Formula; Space group; Case; Method; Remark; Result
free-standing phosphorene monolayer with S at one P site; -; -; HSE06; such sites, shapes and spins missed their lab check; "μ_spin, net, at charge +1 0.0 Bohr magnetons; d(S–P) to the nearest neighbour at q = +1 2.19 Å; net atomic charge of S from Bader analysis, charge state +1 -0.58 e; μ_spin, net, at charge 0 1 Bohr magnetons; d(S–P) to the nearest neighbour at q = 0 2.14 Å; net atomic charge of S from Bader analysis, charge state 0 -0.64 e"
amorphous Al2O3 surface bearing 7.2 OH groups per nm²; -; full inhibitor layer of methanethiol (bound by MeSH + OH* → CH3S* + H2O), 1.11 nm² periodic slab, molecular surface concentration 4.5 nm⁻²; r2SCAN+rVV10; "this method missed its lab check on layers' densities and losses; one patch of a glass that a learned potential made; the full layer is unfavourable at 200 °C and 100 Pa; the slab has a lower form"; "mean energy of reaction per molecule 0.28 eV; reaction energy of putting back the most weakly held molecule 0.27 eV"
amorphous InGaZnO4 (cooled at 270 K/ps); -; "In atom (bonded to 6 O; 3.92 Å from the defect) at interstitial H (charge -1; as a hydroxyl; nearest metals Zn at 2.2 Å, Zn at 2.3 Å, In at 2.5 Å, In at 2.6 Å and In at 2.7 Å)"; r2SCAN; "not checked against measurements; a learned potential made the glass; metals trap two of the electrons, and in HSE06 such forms are almost never as stable as charge +1; includes a lasting rearrangement of the glass; without the cell's charged background, about 0.2 eV higher per unit of positive charge; with the core hole its sign may differ"; "initial-state In 1s binding energy relative to the average for indium in the defect-free film -0.12 eV; initial-state chemical shift of the In 1s XPS binding energy from the same atom's defect-free value -0.10 eV"
CoSi2; Fm-3m; substitutional C on the Si site (CSi); RPBE; "not checked against measurements; may not be converged with the cell's size"; "relative formation energy of C (most stable site = 0) under extreme Co-rich conditions, at which a native defect forms at no energy cost 0.32 eV; relative formation energy of C (most stable site = 0) under extreme Si-rich conditions, at which a native defect forms at no energy cost 1.68 eV; ΔE_f relative to the most stable C site (midpoint chemical potentials) 1.00 eV"
gaseous FeCpCl(CO)2⁻; -; doublet, anion of: dicarbonylchloro(cyclopentadienyl)iron; ωB97X-D3(BJ); -; Cl–Fe–Cp bond angle 115 degrees
an adatom of Sb on free-standing monolayer 1T-ZrSe2; -; -; HSE06; such sites, shapes and spins missed their lab check; "μ_spin, net, at charge +2 1 Bohr magnetons; d(Sb–Se) to the nearest neighbour at q = +2 2.58 Å; Sb atom height h relative to the outer atomic plane of the sheet at charge +2 1.77 Å; net atomic charge of Sb from Bader analysis, charge state +2 0.88 e; μ_spin, net, at charge +1 0.0 Bohr magnetons; d(Sb–Se) to the nearest neighbour at q = +1 2.59 Å"
the reaction NHN* → NH* + N* on Ni(111); -; -; rev-vdW-DF2; not checked against measurements; ΔE_rxn (species adsorbed separately) -1.38 eV
[Zr(HPO4)(H2PO4)(OH)(H2O)4] in water; -; "pentagonal bipyramidal, singlet, ligand bound by 2 phosphoryl O, protonated at phosphoryl O ×3; ligand, in any protonation state: phosphate"; B3LYP-D4/C-PCM with no outer waters; -; "oxygen–hydrogen bond length for the most positive hydrogen 0.972 Å; ZPVE 470.7 kJ/mol; coordination number of Zr 7"
indium zinc oxide (amorphous, 1 In per 5 Zn); -; "Zn atom (bonded to 5 O; to 4 O without the defect; 3.55 Å from the defect) at an O vacancy (charge 0; the missing O was bonded to 4 Zn; nearest metals Zn at 1.7 Å, Zn at 1.9 Å, Zn at 2.1 Å, Zn at 2.8 Å and Zn at 2.9 Å)"; r2SCAN; "such values missed their lab check; a learned potential made the glass; it may ionize in a larger cell"; "⁶⁷Zn quadrupolar coupling constant C_Q 17.0 MHz; asymmetry η_Q of the quadrupole coupling tensor 0.76"
NZr; Fm-3m; (100) cleavage, cleavage across an interplanar gap of 2.29 Å, exposing Zr and N atoms on each side; r2SCAN; -; "decohesion stress at 1.4 Å opening without atomic relaxation 8.20 GPa; decohesion stress at 1.9 Å opening without atomic relaxation 3.37 GPa; decohesion stress at 2.6 Å opening without atomic relaxation 1.86 GPa; decohesion stress at 3.6 Å opening without atomic relaxation 1.20 GPa"
single N-for-O substitution in an amorphous oxide with cation composition In:Ga:Zn = 3:1:1; -; charge -1, as a nitride ion, with N bonded to Ga at 1.85 Å, In at 2.04 Å, In at 2.12 Å; r2SCAN; "a learned potential made the glass; in a larger cell the conduction band may take its electrons"; "harmonic frequency of the defect's highest localized mode with the host clamped 735 cm^-1; Bader charge on that N atom -1.50 e"
Ta(NH3)Cp(CO) adsorbed on N-terminated ε-TaN(10-11); -; -; rev-vdW-DF2; -; "shortest adsorbate-to-substrate Ta–N bond distance 2.06 Å; shortest bond from adsorbate Ta to surface Ta 2.80 Å; shortest adsorbate-to-substrate C–Ta bond distance 2.21 Å; shortest adsorbate-to-substrate H–Ta bond distance 2.17 Å; shortest adsorbate-to-substrate O–Ta bond distance 2.06 Å; longest C–C bond in the adsorbed species 1.54 Å"